With PET-MAD-S 1.6 (machine-learned potential), we obtain for NbAu2 [Immm] an E_f of -0.2 eV per atom.

With SCAN, we obtain for Ge6S5Te [C2/m] (remark: doubtful: it includes the strain energy of another functional's geometry) an E_f of -0.1 eV per atom.